When Mg2ZnCdSe4 (Cm) (+3% biaxial strain in the (010) plane) is calculated with HISS, the theoretical band gap is 2.65 eV.
When TiTe2 (#60) is calculated with MACE-MPA-0 (machine-learned potential), the frequency of the highest optical mode at Γ in the computed cell is 207.6 cm⁻¹.
When Pb2GeSiS8 (#12) is calculated with hybrid DFT (HSE06), the theoretical smallest direct gap is 0.683 eV.
We ran DFT (r2SCAN) on Sc3Se2P2 (#12) and found that its lowest Γ-point phonon frequency excluding acoustic modes (imaginary reported as negative) is 100.8 cm⁻¹.
We ran OFR2 on Cs2NaZnF6 (#225) (under 8 GPa) (remark: doubtful: the average over energy may be far from the value at the Fermi level itself, and can even change the other way) and found that its DOS within ~0.2 eV of EF is 0.910 states/eV per atom.
We ran HSE06+D3 on AlAsSiSe (#156) (uniaxial strain ε = +1% along [11-20]) and found that its theoretical smallest direct gap is 2.318 eV, its strain energy per atom is 0.846 meV/atom and its uniaxial tensile stress (negative in compression) is 1.090 GPa.
When ordered Ge0.25Si0.75 (#115) (under 2 GPa) is calculated with MVS, the theoretical smallest direct gap is 0.977 eV.
When TiCu4Al3 (#139) is calculated with DFT (PBEsol), the K0 is 135 GPa.
We ran hybrid DFT (HSE06) on SrPdSb (#63) (remark: doubtful) and found that its DOS within ~0.4 eV of EF is 0.468 states/eV per atom.
When quaternary Heusler MnCoNiAl is calculated with MS-PBEl, the DOS within ~0.2 eV of EF is 0.224 states/eV per atom, the mean carrier speed at the Fermi energy is 7.228 10⁵ m/s, the spin polarisation near the Fermi level is 98.85 % and the max. atomic spin moment ms is 3.333 Bohr magnetons.
When Cu2ScAlO4 (#166) (1/1 superlattice) is calculated with rigid-ion Morse (force field), the average volume per atom is 11.3 Å3/atom.
When Li2S (#62) (-0.5% equibiaxial strain in (100)) is calculated with DFT (PBEsol), the lowest Γ-point phonon frequency excluding acoustic modes (imaginary reported as negative) is 93.66 cm⁻¹, the average high-frequency dielectric constant is 4.580 and the direction-averaged n(0) is 2.140.
We ran optB88-vdW on Cu3AuN (Pm-3m) and found that its VRH Poisson's ratio is 0.370, its longitudinal wave speed cL in a polycrystal is 4.404 km/s, its S-wave velocity of the polycrystalline material is 2.000 km/s and its Debye temperature from elastic wave velocities is 290.2 K.
When Cs4Pt2S2TeSe (#8) (under 2 GPa) is calculated with DFT (PBEsol), the theoretical band gap is 0.99 eV.
When ZrCuAuZn (#216) is calculated with hybrid DFT (HSE06) (remark: doubtful: it includes the strain energy of another functional's geometry), the formation energy from the elements is -0.38 eV per atom.
We ran PET-OMat-S (machine-learned potential) on Sr2MgSe3 (#164) and found that its average volume per atom is 27.6 Å3/atom.
When Mg2Hg2SeTe3 (P3m1) is calculated with DFT (PBEsol), the lowest Γ-point phonon frequency excluding acoustic modes (imaginary reported as negative) is 20.46 cm⁻¹.
When Al5C3N (#186) (uniaxial strain ε = +1% along [11-20]) is calculated with DFT (LDA), the strain energy per atom is 0.989 meV/atom and the uniaxial tensile stress (negative in compression) is 2.910 GPa.
We ran EAM (force field) on Ti2TaW3 (#65) (remark: without LO-TO splitting) and found that its maximum zone-center phonon frequency (no LO-TO splitting) is 278 cm⁻¹.
When AuAlSiSe4 (#82) is calculated with DFT (PBEsol), the elastic tensor component C13 is 33.99 GPa, the elastic tensor component C33 is 64.68 GPa, the elastic tensor component C44 is 29.41 GPa, the VRH Poisson's ratio is 0.272, the longitudinal wave speed cL in a polycrystal is 3.561 km/s and the S-wave velocity of the polycrystalline material is 1.992 km/s.
When TiAl3-type TaPd3 (uniaxial strain ε = +1.2% along [100]) is calculated with PET-MAD-S 1.6 (machine-learned potential) (remark: without LO-TO splitting), the maximum zone-center phonon frequency (no LO-TO splitting) is 209 cm⁻¹.
When V6MoW3 (Amm2) is calculated with optB88-vdW, the DOS within ~0.4 eV of EF is 1.071 states/eV per atom.
We ran DFT (LDA) on TiAuAl (F-43m) and found that its theoretical smallest direct gap is 0.765 eV.
We ran DFT (PBEsol) on Mg2Cd3SSe4 (#160) (-1.5% equibiaxial strain in (0001)) (remark: without LO-TO splitting) and found that its maximum zone-center phonon frequency (no LO-TO splitting) is 327 cm⁻¹.